Simulation summary

| formula | space group | system | theory | remark | result |
|---|---|---|---|---|---|
| amorphous ZrF4 | - | reaction ZrH2* + F* + H2(g) → ZrH3* + HF(g) at a top Zr atom (originally bonded to 6 F), 1.39 nm² cell | HSE06-D3(BJ)//r2SCAN+rVV10 | not checked against measurements; one site of one small amorphous model | reaction energy of the ligand's uptake 1.64 eV |
| beta-Ga2O3 | C2/m | N on O's site next to S on O's site, charge +3, on the O site with 3 Ga at 1.84 to 1.94 Å, atom: O with 1 S at 1.66 Å and 2 Ga at 1.93 to 2.26 Å, 1.7 Å from the defect | r2SCAN ΔSCF | such values missed their lab check | core-level O 1s binding-energy shift (relative to the same site in the perfect crystal) 2.56 eV; core-level O 1s binding-energy shift (relative to the mean over O's sites in the perfect crystal) 2.34 eV; initial-state part of the O 1s shift (relative to the same site in the perfect crystal) 2.81 eV; final-state (screening) part of the O 1s shift (relative to the same site in the perfect crystal) -0.25 eV |
| Al(C2H5)2* + RuCl2(CO)3* -> Al(C2H5)2Cl* + RuCl(CO)3* on Al/Ru-terminated RuAl (110) | - | - | rev-vdW-DF2 | this method puts whole depositions too far uphill | reaction energy (each species adsorbed separately) -0.89 eV |
| decomposition of adsorbed CH3OH to adsorbed CH3 and adsorbed OH on Mo(321) with 10.8 preadsorbed F atoms per nm² | - | 1.11 nm² cell | r2SCAN+rVV10//rev-vdW-DF2 | the same calculation in rev-vdW-DF2 missed its lab check on clean surfaces' barriers; a structure isn't fully relaxed | activation barrier from the adsorbed reactant 0.90 eV; reverse activation barrier from the separately adsorbed products 2.05 eV; energy of the transition state relative to the gas-phase reactant 0.16 eV; energy of the transition state less that on the clean surface, both relative to the gas 0.59 eV |
| θ-tantalum(III) nitride | P-6m2 | diffusion of Ta-site Au via Ta vacancies, path: the lowest for long-range travel within one plane | DFT (r2SCAN) | not checked against measurements | migration barrier 3.07 eV |
| an O vacancy in amorphous SnO2 | - | mean over sites | DFT (r2SCAN) | a learned potential made the glass; not checked against measurements; the RPA puts such levels lower in energy; some of its traps are shallow in r2SCAN, and may ionise in a larger cell; at some sites another trap is over 1 eV lower | transition level below conduction band (+2/0) -0.88 eV; transition level below conduction band (+2/0, after any downhill hop at each charge) -1.01 eV; transition level below conduction band (+2/0, with both charges kept at one site) -0.59 eV |
| shorted metal-ferroelectric-metal structure of Pca2_1 Hf0.5Zr0.5O2(001) with Zr(0001) as top and bottom electrodes | - | 8 cation planes thick, ordered alloy, hcp Zr strained to fit the film, abrupt single-domain model, polarization counted from cubic fluorite, polarized from bottom to top, with one O moved from the film's outermost layer into the electrode at the bottom interface, one per 79 Å², neutral cell, planes counted from the interface that the polarization points away from | r2SCAN+rVV10 | not checked against measurements; the electrode is strained by up to 6.6%; an electrode reconstructed | defect-induced band shift relative to the Fermi level in cation plane 1 0.09 eV; defect-induced band shift relative to the Fermi level in cation plane 2 0.04 eV; defect-induced band shift relative to the Fermi level in cation plane 3 0.03 eV; defect-induced band shift relative to the Fermi level in cation plane 4 0.03 eV; defect-induced band shift relative to the Fermi level in cation plane 5 0.02 eV; defect-induced band shift relative to the Fermi level in cation plane 6 0.01 eV |
| gallium monoarsenide (GaAs) | F-43m | substitutional As on the Ga site at the Ga core of the undissociated 60° dislocation, Burgers vector 1/2⟨110⟩, line along ⟨110⟩, glide plane (111), core structure: glide set, with a 5/7 ring and a single period, one defect per 16.0 Å of line | DFT (r2SCAN) | this method missed its lab check in Si | binding energy to the dislocation (positive if they attract, Fermi level at mid-gap, charge 0 at the core and +1 in the bulk) 2.31 eV; binding energy to the dislocation (positive if they attract, charge 0) 2.44 eV |